Q: What does r²SCAN+rVV10 give for Hg7Cd16RhSe16S8 in P1?
A: The density is 6.14 g/cm^3, the decomposition energy (negative if stable) is 68 meV/atom, the atomization energy per atom is 2.62 eV atom⁻¹ and the total DOS at the Fermi energy is 0.00 per eV per atom.

Q: What does r2SCAN meta-GGA give for GdCo3B2 in P6/mmm?
A: The density is 9.06 g/cm^3, the decomposition energy (negative if stable) is 36 meV/atom, the atomization energy per atom is 5.47 eV atom⁻¹ and the total DOS at the Fermi energy is 0.34 per eV per atom.

Task: estimate the r2SCAN meta-GGA result for HoCuW2O8 in P2/c.
Answer: density 8.29 g/cm^3 and decomposition energy (negative if stable) 14 meV/atom

Task: estimate the r2SCAN meta-GGA result for Tl2Cu2SnTe4 in Fmm2.
Answer: density 7.36 g/cm^3, decomposition energy (negative if stable) 24 meV/atom and atomization energy per atom 2.93 eV atom⁻¹

Q: What does r²SCAN+rVV10 give for LaPtIn in P-62m?
A: The density is 10.50 g/cm^3, the decomposition energy (negative if stable) is -64 meV/atom, the atomization energy per atom is 5.43 eV atom⁻¹ and the total DOS at the Fermi energy is 0.77 per eV per atom.

Q: What does r2SCAN meta-GGA give for LiZr16As15 in Im-3m?
A: The density is 6.63 g/cm^3, the decomposition energy (negative if stable) is 112 meV/atom, the atomization energy per atom is 5.41 eV atom⁻¹ and the total DOS at the Fermi energy is 0.43 per eV per atom.

Task: estimate the r2SCAN meta-GGA result for stannite Cu2CdSiTe4.
Answer: density 5.77 g/cm^3, decomposition energy (negative if stable) 10 meV/atom and atomization energy per atom 3.06 eV atom⁻¹
Experimentally, Cu2CdSiTe4 (I-42m) has a density of 5.8811 g/cm³ (tetragonal, calculated from X-ray cell).

Q: What does r²SCAN+rVV10 give for CsLaTe2 in R-3m?
A: The density is 5.10 g/cm^3, the decomposition energy (negative if stable) is -110 meV/atom and the atomization energy per atom is 4.26 eV atom⁻¹.

Q: What does r2SCAN meta-GGA give for La3MgAlS7 in P63?
A: The density is 4.13 g/cm^3, the decomposition energy (negative if stable) is -15 meV/atom and the atomization energy per atom is 5.30 eV atom⁻¹.

Task: estimate the r²SCAN+U result for SrBi6V4O20 in P-1.
Answer: density 6.70 g/cm^3 and decomposition energy (negative if stable) -13 meV/atom

Q: What does r2SCAN meta-GGA give for V2B3 in Cmcm?
A: The density is 5.42 g/cm^3, the decomposition energy (negative if stable) is 2 meV/atom, the atomization energy per atom is 6.43 eV atom⁻¹ and the total DOS at the Fermi energy is 0.39 per eV per atom.

Q: What does r2SCAN meta-GGA give for A15 Mo3Al in Pm-3n?
A: The density is 8.64 g/cm^3, the decomposition energy (negative if stable) is -131 meV/atom, the atomization energy per atom is 5.37 eV atom⁻¹ and the total DOS at the Fermi energy is 0.43 per eV per atom.
As measured, it has a density of 8.2 g/cm³.

Task: estimate the r2SCAN meta-GGA result for NiPtGe2 in P21/m.
Answer: density 11.11 g/cm^3, decomposition energy (negative if stable) -11 meV/atom, atomization energy per atom 4.90 eV atom⁻¹ and total DOS at the Fermi energy 0.38 per eV per atom

Q: What does r²SCAN+rVV10 give for AgAl31Sb8As24 in R3m?
A: The density is 3.97 g/cm^3, the decomposition energy (negative if stable) is 64 meV/atom, the atomization energy per atom is 3.80 eV atom⁻¹ and the total DOS at the Fermi energy is 0.10 per eV per atom.

Task: estimate the r²SCAN+rVV10 result for Ta5Sb4 in I4/m.
Answer: density 12.35 g/cm^3, decomposition energy (negative if stable) -28 meV/atom, atomization energy per atom 6.10 eV atom⁻¹ and total DOS at the Fermi energy 0.39 per eV per atom

Task: estimate the DFT (PBEsol) result for GaGeO3 in P-31m.
Answer: density 5.05 g/cm^3 and decomposition energy (negative if stable) 44 meV/atom